Relaxed structures from a DFT study of the reaction N-GaMe2* + NH3 + NH3 → N-GaMe(NH2)* + CH4 + NH3 (co-reactant's ligand exchange; following N-H* + GaMe3 → N-GaMe2* + CH4; the grafted Ga is bonded to one N and one NH2 of the surface) on GaN(10-10), with one NH2 on each top Ga and one H on each top N

They can include metastable forms, forms that only their symmetry keeps from distorting, and reference structures, such as a clean host or a free molecule. Many lattices were held, and may come from another functional. Learned potentials proposed many of the starting structures, and made any amorphous part.

A slab (2 C, 49 Ga, 47 H and 62 N atoms), relaxed in r2SCAN+rVV10 with the first 72 atoms held:
160
Lattice="10.8451 0 0 -4.9375 9.0948 0 0 0 32.5" pbc="T T F"
H 2.153 0.94 6
H 4.947 2.454 6.001
H 7.739 3.969 6
H -0.313 5.485 6.001
H 2.476 7.002 6
H 5.27 8.517 6.001
H 4.32 0.944 6.148
H 7.113 2.458 6.148
H -0.94 3.975 6.149
H 1.854 5.49 6.149
H 4.644 7.007 6.148
H -3.407 8.523 6.148
N 1.445 0.383 6.471
N 4.237 1.899 6.471
N 7.03 3.414 6.471
N -1.023 4.93 6.472
N 1.769 6.446 6.472
N 4.561 7.962 6.471
H 8.385 1.216 7.479
H 0.332 2.733 7.479
H 3.125 4.248 7.479
H 5.918 5.764 7.479
H -2.136 7.279 7.479
H 0.656 8.796 7.479
Ga 1.394 0.711 8.309
Ga 4.186 2.227 8.309
Ga 6.978 3.742 8.309
Ga -1.074 5.258 8.31
Ga 1.718 6.775 8.31
Ga 4.51 8.29 8.309
N 8.537 0.934 8.448
N 0.484 2.45 8.448
N 3.276 3.966 8.448
N 6.068 5.481 8.448
N -1.985 6.997 8.448
N 0.807 8.513 8.448
Ga 6.809 0.778 9.312
N 3.084 0.95 9.274
Ga -1.244 2.294 9.312
N 5.876 2.466 9.274
Ga 1.548 3.81 9.312
N 8.668 3.982 9.274
Ga 4.341 5.326 9.312
N 0.615 5.498 9.275
Ga -3.712 6.842 9.312
N 3.407 7.013 9.274
Ga -0.92 8.357 9.312
N 6.199 8.529 9.274
N 7.122 0.198 11.128
Ga 2.79 1.514 11.105
N -0.93 1.714 11.127
Ga 5.582 3.03 11.106
N 1.862 3.23 11.127
Ga 8.374 4.546 11.106
N 4.654 4.746 11.127
Ga 0.321 6.062 11.106
N -3.399 6.261 11.127
Ga 3.113 7.577 11.106
N -0.607 7.777 11.128
Ga 5.905 9.093 11.105
Ga 5.421 0.001 12.048
N 1.697 0.198 12.031
Ga 8.213 1.517 12.047
N 4.49 1.714 12.031
Ga 0.16 3.033 12.048
N 7.282 3.229 12.032
Ga 2.952 4.549 12.048
N -0.771 4.745 12.031
Ga 5.744 6.064 12.048
N 2.021 6.261 12.031
Ga -2.309 7.58 12.048
N 4.813 7.777 12.031
Ga 1.402 0.76 13.869
N 8.515 0.954 13.879
Ga 4.187 2.274 13.873
N 0.466 2.47 13.878
Ga 6.97 3.784 13.87
N 3.255 3.985 13.881
Ga -1.072 5.307 13.864
N 6.048 5.501 13.878
Ga 1.718 6.823 13.864
N -2.003 7.02 13.882
Ga 4.509 8.335 13.865
N 0.786 8.535 13.88
Ga 6.813 0.762 14.806
N 3.097 0.963 14.811
Ga 9.608 2.273 14.795
N 5.88 2.474 14.814
Ga 1.557 3.779 14.805
N 8.678 3.984 14.779
Ga 4.354 5.298 14.804
N 0.631 5.5 14.79
Ga 7.139 6.82 14.802
N 3.419 7.014 14.788
Ga -0.914 8.343 14.809
N -4.631 8.535 14.78
Ga -0.006 0.014 16.596
N 7.106 0.207 16.633
N -0.925 1.718 16.628
N 1.858 3.218 16.646
Ga 8.359 4.566 16.59
N 4.655 4.733 16.638
Ga 0.312 6.098 16.603
N 7.431 6.255 16.632
Ga 3.098 7.608 16.604
N -0.612 7.79 16.64
Ga 2.832 1.53 16.658
Ga 5.551 3.007 16.665
N 1.714 0.162 17.482
N 7.315 3.198 17.491
Ga 2.962 4.534 17.545
N -0.767 4.74 17.464
N 2.037 6.241 17.487
N 4.824 7.758 17.467
Ga 8.244 1.461 17.59
N 4.489 1.72 17.648
Ga 0.16 3.026 17.577
Ga 5.745 6.047 17.602
Ga -2.288 7.523 17.602
Ga 0.477 9.093 17.617
H 1.549 0.446 18.447
H -0.963 5.12 18.4
H 1.889 6.602 18.436
H 4.627 8.156 18.398
H 7.168 3.509 18.451
N 8.596 0.725 19.296
N -1.992 6.856 19.349
N 0.893 8.397 19.331
N 3.154 3.927 19.366
N 6.015 5.708 19.431
N 0.351 2.817 19.46
Ga 4.185 2.212 19.574
H 0.303 7.608 19.585
H 7.742 0.305 19.659
H 2.195 3.703 19.67
H 6.052 4.73 19.697
H -2.892 6.465 19.66
H 0.535 1.879 19.802
H -0.521 3.098 19.902
H 8.942 1.373 19.995
H 3.481 4.7 19.956
H 5.243 6.094 19.977
H -1.785 7.616 19.993
H 0.782 9.063 20.089
H 2.167 0.499 20.218
H 6.77 2.722 20.197
H 3.352 7.564 20.562
C 2.989 1.052 20.679
C 5.808 2.559 20.688
H -0.505 5.839 20.674
H 0.525 4.603 20.96
N 3.289 6.641 20.986
H 2.288 6.45 21.099
H 3.599 0.316 21.215
N 0.303 5.558 21.237
H 5.609 3.42 21.336
H 2.545 1.707 21.438
H 5.952 1.703 21.358
H 3.682 6.727 21.919
H -0.01 5.522 22.202

A slab (2 C, 49 Ga, 41 H and 60 N atoms), relaxed in r2SCAN+rVV10 with the first 72 atoms held:
152
Lattice="10.8451 0 0 -4.9375 9.0948 0 0 0 32.5" pbc="T T F"
H 2.153 0.94 6
H 4.947 2.454 6.001
H 7.739 3.969 6
H -0.313 5.485 6.001
H 2.476 7.002 6
H 5.27 8.517 6.001
H 4.32 0.944 6.148
H 7.113 2.458 6.148
H -0.94 3.975 6.149
H 1.854 5.49 6.149
H 4.644 7.007 6.148
H -3.407 8.523 6.148
N 1.445 0.383 6.471
N 4.237 1.899 6.471
N 7.03 3.414 6.471
N -1.023 4.93 6.472
N 1.769 6.446 6.472
N 4.561 7.962 6.471
H 8.385 1.216 7.479
H 0.332 2.733 7.479
H 3.125 4.248 7.479
H 5.918 5.764 7.479
H -2.136 7.279 7.479
H 0.656 8.796 7.479
Ga 1.394 0.711 8.309
Ga 4.186 2.227 8.309
Ga 6.978 3.742 8.309
Ga -1.074 5.258 8.31
Ga 1.718 6.775 8.31
Ga 4.51 8.29 8.309
N 8.537 0.934 8.448
N 0.484 2.45 8.448
N 3.276 3.966 8.448
N 6.068 5.481 8.448
N -1.985 6.997 8.448
N 0.807 8.513 8.448
Ga 6.809 0.778 9.312
N 3.084 0.95 9.274
Ga -1.244 2.294 9.312
N 5.876 2.466 9.274
Ga 1.548 3.81 9.312
N 8.668 3.982 9.274
Ga 4.341 5.326 9.312
N 0.615 5.498 9.275
Ga -3.712 6.842 9.312
N 3.407 7.013 9.274
Ga -0.92 8.357 9.312
N 6.199 8.529 9.274
N 7.122 0.198 11.128
Ga 2.79 1.514 11.105
N -0.93 1.714 11.127
Ga 5.582 3.03 11.106
N 1.862 3.23 11.127
Ga 8.374 4.546 11.106
N 4.654 4.746 11.127
Ga 0.321 6.062 11.106
N -3.399 6.261 11.127
Ga 3.113 7.577 11.106
N -0.607 7.777 11.128
Ga 5.905 9.093 11.105
Ga 5.421 0.001 12.048
N 1.697 0.198 12.031
Ga 8.213 1.517 12.047
N 4.49 1.714 12.031
Ga 0.16 3.033 12.048
N 7.282 3.229 12.032
Ga 2.952 4.549 12.048
N -0.771 4.745 12.031
Ga 5.744 6.064 12.048
N 2.021 6.261 12.031
Ga -2.309 7.58 12.048
N 4.813 7.777 12.031
Ga 1.398 0.759 13.867
N 8.516 0.955 13.882
Ga 4.19 2.265 13.875
N 0.459 2.47 13.876
Ga 6.979 3.788 13.868
N 3.256 3.982 13.879
Ga -1.071 5.309 13.869
N 6.052 5.506 13.88
Ga 1.713 6.826 13.866
N -2.002 7.02 13.887
Ga 4.507 8.337 13.866
N 0.785 8.536 13.886
Ga 6.811 0.765 14.814
N 3.084 0.954 14.791
Ga 9.605 2.276 14.801
N 5.896 2.482 14.787
Ga 1.554 3.78 14.797
N -2.167 3.993 14.799
Ga 4.352 5.295 14.79
N 0.631 5.504 14.801
Ga -3.703 6.825 14.799
N 3.417 7.01 14.791
Ga -0.914 8.346 14.823
N 6.209 8.535 14.792
Ga -0.008 0.034 16.604
N 7.111 0.197 16.642
N -0.934 1.726 16.636
Ga 5.545 2.977 16.648
N 1.847 3.225 16.625
Ga 8.363 4.56 16.619
N 4.662 4.736 16.631
Ga 0.312 6.087 16.62
Ga 3.089 7.609 16.6
Ga 2.851 1.54 16.65
N 7.431 6.261 16.65
N -0.612 7.77 16.66
N 1.704 0.182 17.494
N 4.497 1.708 17.544
N 7.302 3.202 17.509
Ga 2.969 4.501 17.536
N -0.76 4.735 17.503
Ga 5.723 6.06 17.526
N 2.051 6.222 17.515
N 4.814 7.769 17.481
Ga 5.388 0.046 17.623
Ga 8.233 1.462 17.606
Ga 0.168 3.011 17.592
Ga -2.297 7.557 17.596
H -0.983 5.09 18.44
H 4.616 8.17 18.41
H 1.572 0.513 18.453
H 7.125 3.464 18.479
H 1.924 6.577 18.464
H 3.843 2.884 18.956
N 8.61 0.789 19.332
N 3.377 3.76 19.282
N 0.503 2.599 19.417
N -2.036 6.938 19.378
N 0.898 8.55 19.386
N 5.877 5.708 19.459
H 7.785 0.272 19.653
H 0.065 1.719 19.684
H 2.49 3.43 19.686
H 6.825 5.396 19.672
H 0.635 7.611 19.664
H -1.26 7.458 19.783
H 5.817 6.633 19.888
H 8.798 1.505 20.028
H 0.089 3.292 20.037
H -2.821 7.16 19.984
H 5.464 0.078 20.099
H 6.125 2.592 20.6
Ga 4.555 4.624 20.613
H 3.205 6.808 20.828
C 5.689 3.212 21.393
C 3.511 6.02 21.528
H 5.106 2.547 22.038
H 6.509 3.615 21.995
H 2.6 5.605 21.971
H 4.073 6.5 22.334

A slab (1 C, 49 Ga, 40 H and 61 N atoms), relaxed in r2SCAN+rVV10 with the first 72 atoms held:
151
Lattice="10.8451 0 0 -4.9375 9.0948 0 0 0 32.5" pbc="T T F"
H 2.153 0.94 6
H 4.947 2.454 6.001
H 7.739 3.969 6
H -0.313 5.485 6.001
H 2.476 7.003 6
H 5.271 8.517 6.001
H 4.32 0.944 6.148
H 7.113 2.458 6.148
H -0.94 3.975 6.149
H 1.854 5.49 6.149
H 4.644 7.007 6.148
H -3.407 8.523 6.148
N 1.445 0.383 6.471
N 4.237 1.899 6.471
N 7.03 3.414 6.471
N -1.023 4.93 6.472
N 1.769 6.446 6.472
N 4.561 7.962 6.471
H 8.385 1.216 7.479
H 0.332 2.733 7.479
H 3.125 4.248 7.479
H 5.918 5.764 7.479
H -2.135 7.279 7.479
H 0.656 8.796 7.479
Ga 1.394 0.711 8.309
Ga 4.186 2.227 8.309
Ga 6.979 3.743 8.309
Ga -1.074 5.258 8.309
Ga 1.718 6.775 8.31
Ga 4.51 8.29 8.309
N 8.537 0.934 8.448
N 0.484 2.45 8.448
N 3.276 3.966 8.448
N 6.068 5.481 8.448
N -1.985 6.997 8.448
N 0.807 8.513 8.448
Ga 6.809 0.778 9.312
N 3.084 0.95 9.274
Ga -1.244 2.294 9.312
N 5.876 2.466 9.274
Ga 1.548 3.81 9.312
N 8.668 3.982 9.274
Ga 4.341 5.326 9.312
N 0.615 5.498 9.275
Ga -3.712 6.841 9.312
N 3.407 7.013 9.274
Ga -0.92 8.357 9.312
N 6.199 8.529 9.274
N 7.122 0.198 11.128
Ga 2.79 1.514 11.105
N -0.93 1.714 11.127
Ga 5.582 3.03 11.106
N 1.862 3.23 11.127
Ga 8.374 4.546 11.106
N 4.654 4.745 11.127
Ga 0.321 6.062 11.106
N -3.399 6.261 11.127
Ga 3.113 7.577 11.106
N -0.607 7.777 11.128
Ga 5.905 9.093 11.105
Ga 5.421 0.001 12.048
N 1.697 0.198 12.031
Ga 8.213 1.517 12.048
N 4.489 1.714 12.031
Ga 0.16 3.033 12.048
N 7.282 3.229 12.032
Ga 2.952 4.549 12.048
N -0.771 4.745 12.032
Ga 5.745 6.064 12.048
N 2.021 6.261 12.031
Ga -2.309 7.58 12.048
N 4.813 7.777 12.031
Ga 1.4 0.762 13.868
N 8.518 0.957 13.882
Ga 4.187 2.275 13.871
N 0.464 2.472 13.878
Ga 6.974 3.787 13.871
N 3.256 3.987 13.882
Ga -1.076 5.306 13.867
N 6.049 5.503 13.879
Ga 1.717 6.823 13.862
N -2.008 7.019 13.883
Ga 4.511 8.337 13.864
N 0.786 8.535 13.88
Ga 6.813 0.763 14.802
N 3.095 0.963 14.807
Ga -1.237 2.281 14.802
N 5.881 2.473 14.805
Ga 1.556 3.782 14.804
N 8.673 3.99 14.794
Ga 4.356 5.299 14.806
N 0.629 5.501 14.785
Ga 7.136 6.819 14.81
N 3.419 7.014 14.781
Ga -0.917 8.343 14.803
N -4.629 8.537 14.782
Ga -0.011 0.028 16.594
N 7.108 0.205 16.631
Ga 2.827 1.534 16.649
N -0.923 1.731 16.637
N 1.857 3.22 16.644
Ga 8.351 4.562 16.619
N 4.661 4.734 16.642
Ga 0.309 6.096 16.597
N 7.42 6.256 16.648
Ga 3.097 7.607 16.594
N -0.621 7.787 16.635
Ga 5.564 3.009 16.653
N 1.71 0.172 17.492
N 7.309 3.194 17.504
Ga 2.96 4.534 17.541
N -0.765 4.747 17.472
N 2.036 6.24 17.478
N 4.82 7.775 17.45
Ga 8.238 1.468 17.591
N 4.495 1.708 17.616
Ga 0.161 3.036 17.597
Ga 5.721 6.059 17.611
Ga -2.3 7.533 17.593
Ga 0.482 9.08 17.604
H -0.943 5.134 18.408
H 1.872 6.624 18.417
H 4.621 8.162 18.384
H 1.539 0.466 18.453
H 7.091 3.443 18.478
N 8.618 0.737 19.288
N -1.986 6.841 19.329
N 0.864 8.325 19.309
N 3.256 3.965 19.361
Ga 4.228 2.227 19.506
N 0.441 2.847 19.462
N 5.664 5.719 19.457
H 0.155 7.633 19.549
H -2.791 6.287 19.618
H 7.887 0.14 19.667
H 0.518 1.906 19.833
H 2.336 3.842 19.797
H 3.811 4.703 19.81
H 6.058 4.844 19.806
H 8.954 1.362 20.01
H -0.307 3.293 19.986
H 5.954 6.489 20.049
H 6.661 2.016 20.081
H -1.862 7.545 20.051
H 0.861 8.991 20.076
N 5.953 2.743 20.174
H 2.367 0.491 20.255
C 3.156 1.085 20.725
H 5.902 2.938 21.172
H 3.801 0.392 21.273
H 2.671 1.738 21.458

A slab (1 C, 49 Ga, 40 H and 61 N atoms), relaxed in r2SCAN+rVV10 with the first 72 atoms held:
151
Lattice="10.8451 0 0 -4.9375 9.0948 0 0 0 32.5" pbc="T T F"
H 2.153 0.94 6
H 4.947 2.454 6.001
H 7.739 3.969 6
H -0.313 5.485 6.001
H 2.476 7.003 6
H 5.271 8.517 6.001
H 4.32 0.944 6.148
H 7.113 2.458 6.148
H -0.94 3.975 6.149
H 1.854 5.49 6.149
H 4.644 7.007 6.148
H -3.407 8.523 6.148
N 1.445 0.383 6.471
N 4.237 1.899 6.471
N 7.03 3.414 6.471
N -1.023 4.93 6.472
N 1.769 6.446 6.472
N 4.561 7.962 6.471
H 8.385 1.216 7.479
H 0.332 2.733 7.479
H 3.125 4.248 7.479
H 5.918 5.764 7.479
H -2.135 7.279 7.479
H 0.656 8.796 7.479
Ga 1.394 0.711 8.309
Ga 4.186 2.227 8.309
Ga 6.979 3.743 8.309
Ga -1.074 5.258 8.309
Ga 1.718 6.775 8.31
Ga 4.51 8.29 8.309
N 8.537 0.934 8.448
N 0.484 2.45 8.448
N 3.276 3.966 8.448
N 6.068 5.481 8.448
N -1.985 6.997 8.448
N 0.807 8.513 8.448
Ga 6.809 0.778 9.312
N 3.084 0.95 9.274
Ga -1.244 2.294 9.312
N 5.876 2.466 9.274
Ga 1.548 3.81 9.312
N 8.668 3.982 9.274
Ga 4.341 5.326 9.312
N 0.615 5.498 9.275
Ga -3.712 6.841 9.312
N 3.407 7.013 9.274
Ga -0.92 8.357 9.312
N 6.199 8.529 9.274
N 7.122 0.198 11.128
Ga 2.79 1.514 11.105
N -0.93 1.714 11.127
Ga 5.582 3.03 11.106
N 1.862 3.23 11.127
Ga 8.374 4.546 11.106
N 4.654 4.745 11.127
Ga 0.321 6.062 11.106
N -3.399 6.261 11.127
Ga 3.113 7.577 11.106
N -0.607 7.777 11.128
Ga 5.905 9.093 11.105
Ga 5.421 0.001 12.048
N 1.697 0.198 12.031
Ga 8.213 1.517 12.048
N 4.489 1.714 12.031
Ga 0.16 3.033 12.048
N 7.282 3.229 12.032
Ga 2.952 4.549 12.048
N -0.771 4.745 12.032
Ga 5.745 6.064 12.048
N 2.021 6.261 12.031
Ga -2.309 7.58 12.048
N 4.813 7.777 12.031
Ga 1.401 0.76 13.87
N 8.517 0.956 13.878
Ga 4.184 2.273 13.871
N 0.466 2.471 13.879
Ga 6.975 3.787 13.87
N 3.255 3.986 13.883
Ga -1.075 5.306 13.866
N 6.051 5.503 13.879
Ga 1.715 6.821 13.864
N -2.005 7.02 13.882
Ga 4.511 8.336 13.864
N 0.783 8.532 13.879
Ga 6.812 0.762 14.796
N 3.095 0.961 14.813
Ga 9.606 2.28 14.797
N 5.88 2.473 14.799
Ga 1.556 3.78 14.807
N 8.676 3.992 14.791
Ga 4.357 5.298 14.801
N 0.627 5.499 14.792
Ga 7.141 6.819 14.808
N 3.421 7.012 14.78
Ga -0.916 8.341 14.809
N -4.63 8.535 14.783
Ga -0.004 0.035 16.593
N 7.105 0.202 16.621
N -0.926 1.729 16.625
Ga 5.567 3.007 16.647
Ga 8.359 4.557 16.618
N 4.662 4.734 16.639
Ga 0.304 6.09 16.607
N 7.434 6.257 16.645
Ga 3.09 7.606 16.589
N -0.622 7.785 16.642
Ga 2.833 1.526 16.659
N 1.866 3.217 16.651
N 4.822 7.772 17.447
N 1.709 0.171 17.502
N 7.308 3.195 17.484
Ga 2.96 4.54 17.536
N -0.759 4.728 17.489
N 2.035 6.239 17.477
Ga 8.235 1.464 17.581
N 4.503 1.71 17.621
Ga 0.172 3.014 17.596
Ga 5.738 6.052 17.593
Ga -2.3 7.537 17.607
Ga 0.489 9.077 17.606
H 1.485 0.487 18.449
H -0.934 5.11 18.427
H 1.857 6.644 18.409
H 4.635 8.102 18.397
H 7.104 3.427 18.467
N -1.967 6.855 19.343
N 0.903 8.303 19.291
N 8.422 0.967 19.384
N 0.347 2.443 19.389
N 3.351 4.023 19.364
N 5.702 5.724 19.446
Ga 4.298 2.239 19.516
H 8.078 0.04 19.612
H -2.743 6.26 19.627
H 0.142 7.709 19.615
H 9.37 1.081 19.734
H 4.024 4.744 19.686
H 1.28 2.408 19.78
H 6.108 4.847 19.784
H 2.521 4.081 19.95
H -0.227 2.967 20.044
H 6.021 6.492 20.027
H 1.093 8.971 20.032
H 6.766 2.112 20.082
H -1.896 7.57 20.062
N 6.001 2.791 20.17
H 2.351 0.605 20.333
C 3.221 1.117 20.751
H 3.874 0.359 21.194
H 5.939 2.999 21.164
H 2.859 1.746 21.573

A slab (1 C, 49 Ga, 40 H and 61 N atoms), relaxed in r2SCAN+rVV10 with the first 72 atoms held:
151
Lattice="10.8451 0 0 -4.9375 9.0948 0 0 0 32.5" pbc="T T F"
H 2.153 0.94 6
H 4.947 2.454 6.001
H 7.739 3.969 6
H -0.313 5.485 6.001
H 2.476 7.003 6
H 5.271 8.517 6.001
H 4.32 0.944 6.148
H 7.113 2.458 6.148
H -0.94 3.975 6.149
H 1.854 5.49 6.149
H 4.644 7.007 6.148
H -3.407 8.523 6.148
N 1.445 0.383 6.471
N 4.237 1.899 6.471
N 7.03 3.414 6.471
N -1.023 4.93 6.472
N 1.769 6.446 6.472
N 4.561 7.962 6.471
H 8.385 1.216 7.479
H 0.332 2.733 7.479
H 3.125 4.248 7.479
H 5.918 5.764 7.479
H -2.135 7.279 7.479
H 0.656 8.796 7.479
Ga 1.394 0.711 8.309
Ga 4.186 2.227 8.309
Ga 6.979 3.743 8.309
Ga -1.074 5.258 8.309
Ga 1.718 6.775 8.31
Ga 4.51 8.29 8.309
N 8.537 0.934 8.448
N 0.484 2.45 8.448
N 3.276 3.966 8.448
N 6.068 5.481 8.448
N -1.985 6.997 8.448
N 0.807 8.513 8.448
Ga 6.809 0.778 9.312
N 3.084 0.95 9.274
Ga -1.244 2.294 9.312
N 5.876 2.466 9.274
Ga 1.548 3.81 9.312
N 8.668 3.982 9.274
Ga 4.341 5.326 9.312
N 0.615 5.498 9.275
Ga -3.712 6.841 9.312
N 3.407 7.013 9.274
Ga -0.92 8.357 9.312
N 6.199 8.529 9.274
N 7.122 0.198 11.128
Ga 2.79 1.514 11.105
N -0.93 1.714 11.127
Ga 5.582 3.03 11.106
N 1.862 3.23 11.127
Ga 8.374 4.546 11.106
N 4.654 4.745 11.127
Ga 0.321 6.062 11.106
N -3.399 6.261 11.127
Ga 3.113 7.577 11.106
N -0.607 7.777 11.128
Ga 5.905 9.093 11.105
Ga 5.421 0.001 12.048
N 1.697 0.198 12.031
Ga 8.213 1.517 12.048
N 4.489 1.714 12.031
Ga 0.16 3.033 12.048
N 7.282 3.229 12.032
Ga 2.952 4.549 12.048
N -0.771 4.745 12.032
Ga 5.745 6.064 12.048
N 2.021 6.261 12.031
Ga -2.309 7.58 12.048
N 4.813 7.777 12.031
Ga 1.399 0.761 13.868
N 8.518 0.957 13.881
Ga 4.187 2.275 13.872
N 0.464 2.471 13.879
Ga 6.973 3.787 13.872
N 3.256 3.987 13.882
Ga -1.076 5.305 13.866
N 6.049 5.503 13.878
Ga 1.718 6.824 13.863
N -2.006 7.019 13.88
Ga 4.511 8.337 13.865
N 0.787 8.536 13.879
Ga 6.814 0.763 14.803
N 3.094 0.962 14.806
Ga -1.237 2.279 14.803
N 5.881 2.474 14.81
Ga 1.556 3.782 14.803
N 8.674 3.989 14.792
Ga 4.356 5.3 14.805
N 0.63 5.501 14.784
Ga 7.138 6.821 14.807
N 3.42 7.015 14.785
Ga -0.917 8.342 14.802
N -4.631 8.538 14.784
Ga -0.009 0.023 16.6
N 7.111 0.207 16.633
Ga 2.823 1.528 16.647
N -0.924 1.727 16.639
N 1.856 3.22 16.645
Ga 8.352 4.568 16.615
N 4.66 4.735 16.644
Ga 0.308 6.096 16.595
N 7.423 6.26 16.639
Ga 3.1 7.609 16.598
N -0.618 7.788 16.631
Ga 5.561 3.009 16.658
N 1.711 0.17 17.493
N 7.307 3.201 17.507
Ga 2.96 4.536 17.536
N -0.766 4.749 17.47
N 2.036 6.241 17.48
N 4.821 7.768 17.467
Ga 8.237 1.474 17.593
N 4.491 1.703 17.617
Ga 0.155 3.039 17.594
Ga 5.736 6.055 17.614
Ga -2.293 7.527 17.605
Ga 0.482 9.077 17.602
H -0.96 5.144 18.402
H 1.867 6.626 18.418
H 4.625 8.171 18.395
H 1.546 0.463 18.456
H 7.11 3.473 18.478
N 8.605 0.746 19.297
N -1.969 6.828 19.328
N 0.873 8.324 19.31
N 3.199 3.926 19.359
N 6.006 5.716 19.433
Ga 4.199 2.189 19.506
N 0.429 2.832 19.46
H 0.174 7.62 19.542
H -2.838 6.364 19.62
H 7.862 0.151 19.657
H 2.253 3.738 19.728
H 0.405 1.885 19.825
H 5.979 4.754 19.778
H 3.664 4.641 19.915
H 8.908 1.381 20.025
H 6.643 2.052 20.04
H -0.276 3.349 19.98
H -1.788 7.539 20.03
H 5.528 6.333 20.08
H 0.849 8.991 20.077
N 5.897 2.725 20.206
H 2.315 0.475 20.282
C 3.121 1.06 20.73
H 5.863 2.84 21.216
H 3.765 0.361 21.272
H 2.66 1.725 21.469

A slab (1 C, 49 Ga, 40 H and 61 N atoms), relaxed in r2SCAN+rVV10 with the first 72 atoms held:
151
Lattice="10.8451 0 0 -4.9375 9.0948 0 0 0 32.5" pbc="T T F"
H 2.153 0.94 6
H 4.947 2.454 6.001
H 7.739 3.969 6
H -0.313 5.485 6.001
H 2.476 7.002 6
H 5.27 8.517 6.001
H 4.32 0.944 6.148
H 7.113 2.458 6.148
H -0.94 3.975 6.149
H 1.854 5.49 6.149
H 4.644 7.007 6.148
H -3.407 8.523 6.148
N 1.445 0.383 6.471
N 4.237 1.899 6.471
N 7.03 3.414 6.471
N -1.023 4.93 6.472
N 1.769 6.446 6.472
N 4.561 7.962 6.471
H 8.385 1.216 7.479
H 0.332 2.733 7.479
H 3.125 4.248 7.479
H 5.918 5.764 7.479
H -2.136 7.279 7.479
H 0.656 8.796 7.479
Ga 1.394 0.711 8.309
Ga 4.186 2.227 8.309
Ga 6.978 3.742 8.309
Ga -1.074 5.258 8.31
Ga 1.718 6.775 8.31
Ga 4.51 8.29 8.309
N 8.537 0.934 8.448
N 0.484 2.45 8.448
N 3.276 3.966 8.448
N 6.068 5.481 8.448
N -1.985 6.997 8.448
N 0.807 8.513 8.448
Ga 6.809 0.778 9.312
N 3.084 0.95 9.274
Ga -1.244 2.294 9.312
N 5.876 2.466 9.274
Ga 1.548 3.81 9.312
N 8.668 3.982 9.274
Ga 4.341 5.326 9.312
N 0.615 5.498 9.275
Ga -3.712 6.842 9.312
N 3.407 7.013 9.274
Ga -0.92 8.357 9.312
N 6.199 8.529 9.274
N 7.122 0.198 11.128
Ga 2.79 1.514 11.105
N -0.93 1.714 11.127
Ga 5.582 3.03 11.106
N 1.862 3.23 11.127
Ga 8.374 4.546 11.106
N 4.654 4.746 11.127
Ga 0.321 6.062 11.106
N -3.399 6.261 11.127
Ga 3.113 7.577 11.106
N -0.607 7.777 11.128
Ga 5.905 9.093 11.105
Ga 5.421 0.001 12.048
N 1.697 0.198 12.031
Ga 8.213 1.517 12.047
N 4.49 1.714 12.031
Ga 0.16 3.033 12.048
N 7.282 3.229 12.032
Ga 2.952 4.549 12.048
N -0.771 4.745 12.031
Ga 5.744 6.064 12.048
N 2.021 6.261 12.031
Ga -2.309 7.58 12.048
N 4.813 7.777 12.031
Ga 1.4 0.761 13.868
N 8.519 0.957 13.882
Ga 4.186 2.274 13.871
N 0.464 2.471 13.878
Ga 6.975 3.786 13.871
N 3.256 3.986 13.882
Ga -1.076 5.305 13.867
N 6.05 5.502 13.879
Ga 1.717 6.822 13.862
N -2.007 7.019 13.883
Ga 4.512 8.336 13.865
N 0.786 8.535 13.88
Ga 6.814 0.762 14.803
N 3.095 0.962 14.807
Ga -1.236 2.28 14.804
N 5.881 2.473 14.805
Ga 1.557 3.78 14.804
N 8.674 3.99 14.795
Ga 4.357 5.297 14.805
N 0.629 5.5 14.785
Ga 7.137 6.818 14.811
N 3.42 7.013 14.781
Ga -0.917 8.342 14.804
N -4.629 8.537 14.782
Ga -0.009 0.028 16.595
N 7.109 0.204 16.631
Ga 2.829 1.533 16.649
N -0.922 1.73 16.638
N 1.857 3.22 16.644
Ga 8.352 4.56 16.62
N 4.661 4.733 16.642
Ga 0.31 6.095 16.597
N 7.421 6.255 16.649
Ga 3.097 7.606 16.593
N -0.62 7.786 16.636
Ga 5.565 3.008 16.654
N 1.712 0.172 17.493
N 7.309 3.194 17.504
Ga 2.961 4.533 17.54
N -0.764 4.747 17.473
N 2.037 6.239 17.478
N 4.821 7.774 17.45
Ga 8.24 1.467 17.591
N 4.496 1.707 17.617
Ga 0.162 3.036 17.599
Ga 5.722 6.058 17.611
Ga -2.299 7.532 17.594
Ga 0.483 9.08 17.604
H -0.943 5.134 18.409
H 1.873 6.624 18.417
H 4.623 8.158 18.386
H 1.542 0.467 18.454
H 7.092 3.443 18.479
N 8.616 0.741 19.292
N -1.986 6.84 19.331
N 0.866 8.322 19.309
N 3.253 3.962 19.361
Ga 4.228 2.226 19.506
N 0.439 2.836 19.463
N 5.663 5.714 19.456
H 0.158 7.629 19.548
H -2.792 6.288 19.62
H 7.886 0.137 19.662
H 0.454 1.89 19.829
H 2.333 3.831 19.796
H 3.803 4.7 19.814
H 6.051 4.836 19.802
H 8.928 1.375 20.017
H -0.286 3.322 19.985
H 6.662 2.016 20.076
H 5.958 6.48 20.051
H -1.861 7.546 20.05
H 0.861 8.988 20.076
N 5.954 2.742 20.173
H 2.363 0.498 20.262
C 3.158 1.086 20.728
H 5.904 2.932 21.172
H 3.803 0.389 21.271
H 2.68 1.739 21.466
